With rev-vdW-DF2, we obtain for an ordered monolayer of the alcohol C8H18O (R-OH → RO* + H*, R = octyl, H* on a surface anion) on bare tetragonal SrTiO3(001), TiO2-ended (3-molecule cell, 4.95 molecules/nm²) a number of gauche torsions along the tails, N_g of 0 per cell, a mean number of surface anchoring bonds of 1 per molecule and an avg. bond length, adsorbate O to substrate Ti of 1.84 Å.
Calculations on an ordered monolayer of the thiol C6H5F9S (R-SH → RS* + H*, R = 1H,1H,2H,2H-perfluorohexyl, H* on a surface anion) on unpassivated (110) face of rutile-structured SnO2 (1-molecule cell, 2.33 molecules/nm²) with rev-vdW-DF2 (remark: sensitive to the slab's thickness) yield a number of gauche torsions along the tails, N_g of 0 per cell, a mean number of surface anchoring bonds of 1 per molecule and an adsorbate–substrate bond distance r(S–Sn) of 2.49 Å.
With rev-vdW-DF2, we obtain for an ordered monolayer of the carboxylic acid C9H18O2 (R-COOH → RCOO* + ½ H2, R = octyl) on clean Ni(111) (2-molecule cell, 5.5 molecules/nm²) a number of gauche torsions along the tails, N_g of 0 per cell, a mean number of surface anchoring bonds of 2 per molecule and an avg. bond length, adsorbate O to substrate Ni of 1.94 Å.
With rev-vdW-DF2, we obtain for an ordered monolayer of the sulfonic acid C18H38O3S (R-SO3H → RSO3* + ½ H2, R = octadecyl) on clean Pt(111) (1-molecule cell, 3.75 molecules/nm²) a number of gauche torsions along the tails, N_g of 0 per cell, a mean number of surface anchoring bonds of 2 per molecule and an avg. bond length, adsorbate O to substrate Pt of 2.14 Å.
With rev-vdW-DF2, we obtain for an ordered monolayer of the phosphonic acid C10H6F17O3P (R-PO(OH)2 → RPO3H* + ½ H2, R = 1H,1H,2H,2H-perfluorodecyl) on clean Ru(0001) (1-molecule cell, 2.65 molecules/nm²) a number of gauche torsions along the tails, N_g of 0 per cell, a mean number of surface anchoring bonds of 3 per molecule and an avg. bond length, adsorbate O to substrate Ru of 2.23 Å.
With rev-vdW-DF2, we obtain for an ordered monolayer of the carboxylic acid C7H5F9O2 (R-COOH → RCOO* + H*, R = 1H,1H,2H,2H-perfluorohexyl, H* on a surface anion) on unpassivated (10-10) face of wurtzite ZnO (2-molecule cell, 2.39 molecules/nm²) a number of gauche torsions along the tails, N_g of 0 per cell, a mean number of surface anchoring bonds of 2 per molecule and an avg. bond length, adsorbate O to substrate Zn of 2.01 Å.